DFT results

Calculations on the reaction Mo(PhEt)2 → Mo(PhEt)* + PhEt (Mo(PhEt)2 = bis(ethylbenzene)molybdenum) on methylated a-SiO2 representing SiOCH, with surface densities of 2.8 nm⁻² for Si-CH3 and 1.4 nm⁻² for OH (at a gas pressure of 10 Pa, in a 1.45 nm² simulation cell) with transition-state theory on HSE06-D3(BJ)//r2SCAN+rVV10 (remark: r2SCAN+rVV10 missed its lab check on sticking probabilities; a higher saddle may lie on the way; a lower path may exist; an approximate top, which may be no true saddle; one patch of a glass that a learned potential made; the saddle covers only part of the step; the saddle may be that of another motion; the slab may have a lower form; with estimated vibrations) yield a lg(k/s⁻¹) for the reaction starting from the adsorbed state, 250 °C of -8.8. Calculations on the reaction [C2H5O]* + Ru(EtCp)2 → EtCp* + [C2H5O]Ru(EtCp) (Ru(EtCp)2 = bis(ethylcyclopentadienyl)ruthenium) at a full inhibitor layer of ethanol (bound by EtOH + OH* → C2H5O* + H2O; 5.9 per nm²), less one molecule per cell, on amorphous HfO2 with 6.7 OH per nm² (1.19 nm² cell, gas at 10 Pa) with transition-state theory on optB88-vdW//r2SCAN+rVV10 (remark: not checked against measurements; from a constrained structure, not a true saddle; one patch of a glass that a learned potential made; with estimated vibrations) yield a lg(k/s⁻¹) for the reaction starting from the adsorbed state, 250 °C of -40.2. Calculations on the reaction MoCl5 → MoCl5* (in which the surface's Si-N bond parts) on amorphous Si3N4 with 4.3 NH2 and 4.3 NH per nm² (1.16 nm² cell, gas at 10 Pa) with transition-state theory on rev-vdW-DF2//r2SCAN+rVV10 (remark: this method missed its lab check on sticking probabilities; includes a surface proton's move; its edge-sharing tetrahedra may be unusually reactive; one patch of a glass that a learned potential made; the slab has a lower form; with estimated vibrations) yield a lg(k/s⁻¹) for the reaction starting from the adsorbed state, 250 °C of 0.5.